First-principles data

At the DFT (r2SCAN) level, RuSi in Immm shows a superconducting temperature at other mu star (0.10) of 0.14 K and a superconducting temperature at other mu star (0.16) of 0.00 K.
At the DFT (r2SCAN) level, BaPd in Cmcm shows a superconducting temperature at other mu star (0.10) of 0.00 K and a superconducting temperature at other mu star (0.16) of 0.00 K.
According to DFT (r2SCAN), Ni2GeSi in Pmc21 has a superconducting temperature at other mu star (0.10) of 0.00 K and a superconducting temperature at other mu star (0.16) of 0.00 K.
At the PBEsol with spin–orbit coupling level, shandite-type Ni₃Sn₂S₂ shows a superconducting temperature at other mu star (0.10) of 0.50 K and a superconducting temperature at other mu star (0.16) of 0.00 K.
At the PBEsol with spin–orbit coupling level, SrHg₂In₂ in I4/mmm shows a superconducting temperature at other mu star (0.10) of 0.72 K and a superconducting temperature at other mu star (0.16) of 0.20 K.
At the PBEsol with spin–orbit coupling level, TaPt₂ in Cmcm shows a superconducting temperature at other mu star (0.10) of 0.28 K and a superconducting temperature at other mu star (0.16) of 0.00 K.
At the DFT (r2SCAN) level, TiNi₂Cu in Pmmn shows a superconducting temperature at other mu star (0.10) of 0.00 K and a superconducting temperature at other mu star (0.16) of 0.00 K.
At the DFT (r2SCAN) level, YPt2In in P63/mmc shows a superconducting temperature at other mu star (0.10) of 0.78 K and a superconducting temperature at other mu star (0.16) of 0.16 K.
At the DFT (r2SCAN) level, B2 ScZn shows a superconducting temperature at other mu star (0.10) of 0.14 K and a superconducting temperature at other mu star (0.16) of 0.00 K.
At the PBEsol with spin–orbit coupling level, FeSi-type ZrSb shows a superconducting temperature at other mu star (0.10) of 0.00 K and a superconducting temperature at other mu star (0.16) of 0.00 K.
According to PBEsol with spin–orbit coupling, NiSb3 in Im-3 has a superconducting temperature at other mu star (0.10) of 0.84 K and a superconducting temperature at other mu star (0.16) of 0.17 K.
According to PBEsol with spin–orbit coupling, YAgSb₂ in P4/nmm has a superconducting temperature at other mu star (0.10) of 0.12 K and a superconducting temperature at other mu star (0.16) of 0.00 K.
According to DFT (r2SCAN), BaPtSn₃ in I4mm has a superconducting temperature at other mu star (0.10) of 0.14 K and a superconducting temperature at other mu star (0.16) of 0.00 K.
According to DFT (r2SCAN), A15 V₃Ir in Pm3̄n has a superconducting temperature at other mu star (0.10) of 0.00 K and a superconducting temperature at other mu star (0.16) of 0.00 K.
At the DFT (r2SCAN) level, antiperovskite Sc3InN in Pm-3m shows a superconducting temperature at other mu star (0.10) of 0.00 K and a superconducting temperature at other mu star (0.16) of 0.00 K.
At the DFT (r2SCAN) level, Pd₃In in Pm3̄m shows a superconducting temperature at other mu star (0.10) of 0.00 K and a superconducting temperature at other mu star (0.16) of 0.00 K.
At the DFT (r2SCAN) level, MoSi2-type Ti2Pd in I4/mmm shows a superconducting temperature at other mu star (0.10) of 0.00 K and a superconducting temperature at other mu star (0.16) of 0.00 K.
According to DFT (r2SCAN), Ca₂Pd₂In in C2/c has a superconducting temperature at other mu star (0.10) of 0.00 K and a superconducting temperature at other mu star (0.16) of 0.00 K.
At the DFT (r2SCAN) level, BaAl₂Si₂ in I4/mmm shows a superconducting temperature at other mu star (0.10) of 0.00 K and a superconducting temperature at other mu star (0.16) of 0.00 K.
According to DFT (r2SCAN), La4Rh7Bi6 in Im-3m has a superconducting temperature at other mu star (0.10) of 1.5 K and a superconducting temperature at other mu star (0.16) of 0.49 K.
At the DFT (r2SCAN) level, L12 TiAl₃ in Pm3̄m shows a superconducting temperature at other mu star (0.10) of 0.33 K and a superconducting temperature at other mu star (0.16) of 0.00 K.
According to PBEsol with spin–orbit coupling, TiTe₂ in R3̄m has a superconducting temperature at other mu star (0.10) of 0.95 K and a superconducting temperature at other mu star (0.16) of 0.20 K.
According to DFT (r2SCAN), Hf₂V₃Ir in R3̄m has a superconducting temperature at other mu star (0.10) of 0.00 K and a superconducting temperature at other mu star (0.16) of 0.00 K.
According to DFT (r2SCAN), CsCl-type LiAg in Pm-3m has a superconducting temperature at other mu star (0.10) of 0.34 K and a superconducting temperature at other mu star (0.16) of 0.00 K.
At the DFT (r2SCAN) level, AlB2-type TiB2 in P6/mmm shows a superconducting temperature at other mu star (0.10) of 0.00 K and a superconducting temperature at other mu star (0.16) of 0.00 K.
At the PBEsol with spin–orbit coupling level, Sc₄Bi₃Se in Cmmm shows a superconducting temperature at other mu star (0.10) of 0.00 K and a superconducting temperature at other mu star (0.16) of 0.00 K.
At the DFT (r2SCAN) level, LaRuGe₃ in I4mm shows a superconducting temperature at other mu star (0.10) of 0.43 K and a superconducting temperature at other mu star (0.16) of 0.00 K.
According to PBEsol with spin–orbit coupling, antiperovskite SrPt₃P has a superconducting temperature at other mu star (0.10) of 8.1 K and a superconducting temperature at other mu star (0.16) of 6.1 K.
According to DFT (r2SCAN), beta1-PdZn has a superconducting temperature at other mu star (0.10) of 0.00 K and a superconducting temperature at other mu star (0.16) of 0.00 K.
According to DFT (r2SCAN), YNiGa in Pnma has a superconducting temperature at other mu star (0.10) of 1.6 K and a superconducting temperature at other mu star (0.16) of 0.48 K.
According to PBEsol with spin–orbit coupling, Pt₂SnSi₂ in P6₃/mmc has a superconducting temperature at other mu star (0.10) of 0.28 K and a superconducting temperature at other mu star (0.16) of 0.00 K.
According to PBEsol with spin–orbit coupling, Hf4C3N in Pm-3m has a superconducting temperature at other mu star (0.10) of 0.40 K and a superconducting temperature at other mu star (0.16) of 0.00 K.